formula & space group & system & theory & remark & substitution energy [eV] \\
\hline
TaNbO5 & Pm & Mo substituting for Nb, 1 in 4 & DFT (PBE) & - & 3.02 \\
Si$_4$C$_3$Ge & Pm & B$_{Si}$ defect (next to 4 C), 1 of 16 replaced & DFT (PBEsol) & - & 1.20 \\
Ti$_2$NbCN$_2$ & P3m1 & B$_{C}$ defect, 1 of 4 replaced & DFT (PBE) & - & 0.62 \\
TiTaO$_4$ & Cmmm & Sb$_{Ta}$ defect, 1-in-4 doping, with -1% equibiaxial strain parallel to (100), a {110} plane of the underlying tetragonal lattice & DFT (PBEsol) & doubtful & 4.28 \\
Li$_2$CdGeSe$_4$ & I$\bar{4}$2m & Zn$_{Cd}$ defect, 1 of 5 replaced & DFT (PBE) & - & -0.02 \\
Co$_3$NiSi$_8$ & Pmmm & Pt$_{Co}$ defect (site 2 of 2), 1 of 6 replaced & DFT-LDA & - & 0.43 \\
ordered WS$_{1.5}$Se$_{0.5}$ & P3m1 & Cl$_{Se}$ defect, 1 of 4 replaced & PBE+D3(BJ) & - & 0.92 \\
B3P2As & Imm2 & Sn substituting for As, 1 in 5 & DFT (PBEsol) & - & 2.27 \\
ordered Ba$_{0.5}$Sr$_{0.5}$TiO$_3$ & R3m & Cl$_{O}$ defect (6-fold site), 1 of 18 replaced & r²SCAN+rVV10 & - & 3.22 \\
La2Ti2O7 & Cmc21 & Y substituting for La (7-fold site), 1 in 8 & r2SCAN meta-GGA & doubtful: it includes the strain energy of another functional's geometry & -0.18 \\
tetragonal germanium(IV) oxide & - & B$_{Ge}$ defect, 1 of 8 replaced & MACE-MPA-0+D3(BJ) (machine-learned potential) & - & 1.46 \\
LiPtGa$_2$ & Fm$\bar{3}$m & Sn$_{Ga}$ defect, 1 of 16 replaced & DFT (PBE) & doubtful: it includes the strain energy of another functional's geometry & 0.68 \\
lead aluminate & Ama2 & Ge$_{Al}$ defect, 1 of 12 replaced & SevenNet-0 (machine-learned potential) & - & 3.84 \\
ordered Cd$_{0.25}$Hg$_{0.75}$Te & Pmm2 & Al$_{Hg}$ defect (site 1 of 4), 1 of 12 replaced & WC & doubtful: it includes the strain energy of another functional's geometry & -0.20 \\
Na2TaNbO6 & R3 & N substituting for O (site 1 of 2), 1 in 18 & MACE-MPA-0 (machine-learned potential) & - & 4.55 \\
PdAu2Cu5 & P4/mmm & Mg substituting for Au (next to 8 Cu and 4 Pd), 1 in 8 & r2SCAN meta-GGA & - & -0.56 \\
SnPtTe$_4$ & P2/m & Sb$_{Sn}$ defect, 1 of 4 replaced & r2SCAN meta-GGA & doubtful: it includes the strain energy of another functional's geometry & 0.43 \\
VSi$_3$C$_4$ & P3m1 & P$_{C}$ defect (site 3 of 4), 1 of 16 replaced & SevenNet-0 (machine-learned potential) & - & 1.28 \\
β-InSe & P63/mmc & Sb substituting for Se, 1 in 16 & PBE+D3(BJ) & - & 1.92 \\
HfO2 & P42/nmc & F substituting for O, 1 in 16 & SevenNet-l3i5 (machine-learned potential) & - & 0.64 \\
Mg3Zn5O8 & P3m1 & Ga substituting for Zn (site 5 of 5), 1 in 15 & DFT (PBE) & doubtful: it includes the strain energy of another functional's geometry & 0.26 \\
ordered Sn$_{0.5}$Ge$_{0.5}$Se$_{0.5}$Te$_{0.5}$ & R3m & Sb$_{Te}$ defect, 1 of 7 replaced & MACE-MPA-0 (machine-learned potential) & - & 0.74 \\
CdSnSi$_2$O$_7$ & C2 & Bi$_{Si}$ defect, 1 of 6 replaced & PET-OMat-S (machine-learned potential) & - & 7.13 \\
ordered Ta$_{0.75}$Nb$_{0.25}$C & Cmmm & Cl$_{C}$ defect (next to 1 Nb and 5 Ta), 1 of 16 replaced & rSCAN & doubtful: it includes the strain energy of another functional's geometry & 2.97 \\